Computed values

HSE06+SOC gives free holes in Ba<sub>2</sub>Cu<sub>3</sub>P<sub>4</sub> (Ibam, orthorhombic) a S at carrier concentration 1e+18 cm⁻³ and T = 300 K of -2 μV/K, a S at carrier concentration 1e+19 cm⁻³ and T = 300 K of -2 μV/K, a S at carrier concentration 1e+20 cm⁻³ and T = 300 K of -3 μV/K and a S at carrier concentration 1e+21 cm⁻³ and T = 300 K of -11 μV/K.